Simulation summary

1. Ru(0001) with a quarter monolayer of atomic oxygen adsorbed at hcp hollows in a (2×2) arrangement, surface Ru atom (bonded to 9 Ru, and to C of the adsorbate; 1.2 Å below the adsorbate-free surface's top heavy atom) beside the adsorbed product of the step Pt(MeCp)Me3 → Pt(MeCp)Me2* + Me*, coverage = 0.99/nm2: RPBE ΔSCF on r2SCAN+rVV10 geometries (remark: its lab check passed, but had no case like this; the product may have lower forms) binding energy Eb of the ruthenium 3d5/2 level with respect to the Fermi energy after calibration to one experimental line 279.64 eV, EB(Ru 3d5/2) − EB(substrate Ru 3d5/2) -0.35 eV